Calculated properties

Within a mean-field microkinetic model on rev-vdW-DF2 (worse than guessing on published processes), TiSi2 growth on silicon-terminated C49-TiSi2(021) (indexed with a < c < b) by thermal ALD with sequential Ti(CH3)Cl3 and Si2H6 pulses (doses: 10 Pa for 2 s then 100 Pa for 10 s, with 5 s purges) (remark: this model missed its lab check; the model has no sink for the precursor's carbon, so any that stays limits growth; no growth of TiSi2, with solid C favoured; that may be false, as this functional puts deposition too far uphill) is found to have a net number of Si atoms deposited per unit area per cycle at 400 °C of 0.00 atoms/nm² and a net number of Ti atoms deposited per unit area per cycle at 400 °C of 0.00 atoms/nm².
thermal ALD of Ti5Si3 on Si/Ti-terminated Ti5Si3(0001) from Ti(N(CH3)2)2Cl2, then SiCl4, then H2 (doses: 10 Pa for 2 s then 100 Pa for 10 s then 100 Pa for 10 s, with 5 s purges) was studied in a mean-field microkinetic model on optB88-vdW//rev-vdW-DF2 (worse than guessing on published processes) (remark: this model missed its lab check; growth from the precursor alone may be false; the model has no sink for the precursor's carbon, so any that stays limits growth; some by-products' volatility is assumed; etching, with solid C favoured; that may be false, as this functional puts deposition too far uphill; the amount may depend on the film's assumed reach; the precursor alone deposits more if its residues can form a compound), where its net number of Si atoms deposited per unit area per cycle at 400 °C equals -5.6 atoms/nm² and its net number of Ti atoms deposited per unit area per cycle at 400 °C equals -9.4 atoms/nm².